DFT results

We ran HSE06 on Rb$_4$Hg$_2$O (C2/m) and found that its calculated bandgap energy is 0.00 eV. We ran HSE06 on a (11$\bar{2}$0)-oriented surface of Ti$_4$C$_3$O (R$\bar{3}$m) (film 7.6 angstroms in thickness) and found that its calculated bandgap energy is 0.00 eV. We ran r2SCAN on TlInF3 (I4/mmm) and found that its calculated bandgap energy is 3.02 eV. We ran r2SCAN on LiCu$_2$TaS$_4$ (P$\bar{4}$2m) and found that its calculated bandgap energy is 2.06 eV. We ran OFR2 on Mg2InY3Zn3 (Amm2) and found that its calculated bandgap energy is 0.00 eV. We ran r²SCAN0 on BiSbSeTe$_2$ (P2/m) and found that its calculated bandgap energy is 1.08 eV. We ran HSE06 on ZnIn2GeN4 (I-42m) and found that its calculated bandgap energy is 1.55 eV. We ran HSE12 on Pb$_4$CdSe$_2$STe$_2$ (Cm) and found that its calculated bandgap energy is 1.19 eV. When a (010)-oriented surface of Cu$_2$O$_3$ (Fdd2) (film 5.9 angstroms in thickness) is calculated with r2SCAN, the calculated bandgap energy is 0.23 eV. When the (11-20) surface of MgPb2S2Se (P3m1) (4.1 Å film) is calculated with HSE06, the calculated bandgap energy is 3.11 eV. We ran r²SCAN0 on Cr$_3$MnO$_8$ (Cm) and found that its calculated bandgap energy is 1.91 eV. When Fe5PtPdNi3 (Amm2) is calculated with HSE06, the calculated bandgap energy is 0.00 eV. When the (110) surface of Ca2PdIn (P4/mmm) (9.9 Å film) is calculated with PBEsol, the calculated bandgap energy is 0.00 eV. We ran r2SCAN on a (100)-oriented surface of Zr$_2$Sn (P4/nmm) (film 4.1 angstroms in thickness) and found that its calculated bandgap energy is 0.00 eV. When Ba$_3$Si$_2$As$_4$ (C2/c) is calculated with HSE06, the calculated bandgap energy is 1.35 eV. When a (100)-oriented surface of stannite Cu$_2$HgGeTe$_4$ (I$\bar{4}$2m) (film 12.3 angstroms in thickness) is calculated with HSE06, the calculated bandgap energy is 0.41 eV. When a (110)-oriented surface of NiAuSn$_6$ (C2/m) (film 9.9 angstroms in thickness) is calculated with PBEsol, the calculated bandgap energy is 0.00 eV. We ran HSE06 on Pb$_2$Cd$_2$SnSe$_5$ (R$\bar{3}$m) and found that its calculated bandgap energy is 0.85 eV. When a (100)-oriented surface of Zr$_2$N$_2$O (I4/mmm) (film 8.0 angstroms in thickness) is calculated with HSE06, the calculated bandgap energy is 3.37 eV. When a (11$\bar{2}$0)-oriented surface of Mg$_2$SeTe (P3m1) (film 13.2 angstroms in thickness) is calculated with mTASK, the calculated bandgap energy is 5.09 eV. We ran rVV10 on Zr$_3$TaSe$_8$ (R$\bar{3}$m) and found that its calculated bandgap energy is 0.00 eV. When CsKNa$_2$Te$_2$ (P2$_1$/m) is calculated with LDA, the calculated bandgap energy is 1.72 eV. We ran HISS+SOC on TaNi4Al5 (P4/mmm) and found that its calculated bandgap energy is 0.00 eV. When a (110)-oriented surface of CrB-type YGe (film 15.8 angstroms in thickness) is calculated with rev-vdW-DF2, the calculated bandgap energy is 0.00 eV. In experiments on bulk YGe (Cmcm), the band gap is 0 eV (metallic, no gap). When MgZr3Co3Ru (Cm) is calculated with SOGGA, the calculated bandgap energy is 0.00 eV. When a (10$\bar{1}$0)-oriented surface of FrSnAs (P6$_3$mc) (film 14.6 angstroms in thickness) is calculated with HISS+SOC, the calculated bandgap energy is 0.00 eV. We ran PBEsol on Ag$_2$O$_3$ (Fdd2) and found that its calculated bandgap energy is 0.41 eV. When MnGaSi (I4/mmm) is calculated with HSE06, the calculated bandgap energy is 0.00 eV. We ran vdW-DF3-opt1 on a (110) film of NbPd2 (about 9 Å thick) and found that its calculated bandgap energy is 0.00 eV. When a (100)-oriented surface of PtNi$_4$Cu$_4$ (I4/mmm) (film 7.6 angstroms in thickness) is calculated with HSE06, the calculated bandgap energy is 0.00 eV. We ran HSE06@PBE on pyrite-type MgTe$_2$ and found that its calculated bandgap energy is 1.81 eV. We ran PBEsol on the (010) surface of SrInSn4 (Immm) (14.0 Å film) and found that its calculated bandgap energy is 0.00 eV.